First-principles data

Q: What does r²SCAN give for an O atom (bonded to 3 In; 2.83 Å from the defect) at an O vacancy (charge 0; the missing O was bonded to 2 In and 1 Ga; nearest metals Ga at 1.7 Å, In at 1.9 Å, In at 2.7 Å, In at 3.5 Å and In at 3.6 Å) in amorphous InGaZnO₄ (remark: such values missed their lab check; a learned potential made the glass)?
A: The quadrupole coupling C_Q of ¹⁷O is 5.25 MHz and the field-gradient asymmetry η is 0.61.